- trigonal HfSSe (space group P-3m1): PBE+D3(BJ) E_form -1.5 eV/atom